formula; case; theory; remark; mean O Born charge Z* parallel to a [e]; site-averaged b-axis Born effective charge of oxygen [e]; mean O Born charge Z* parallel to the c axis [e]
perovskite SrTiO3 supercell of 8 formula units with 1 Sr replaced by Bi and another 1 by Na; lowest arrangement found, stress-free, space group P1, pseudocubic axes a ≤ b ≤ c; PBEsol on r²SCAN+rVV10 geometries; "not checked against measurements; functionals give different space groups"; -3.22; -3.16; -2.97
perovskite SrZrO3 supercell of 8 formula units with 1 Zr replaced by Mg and another 2 by Ta; lowest arrangement found, stress-free, space group P-1, pseudocubic axes a ≤ b ≤ c; PBEsol on r²SCAN+rVV10 geometries; not checked against measurements; -2.75; -2.73; -2.75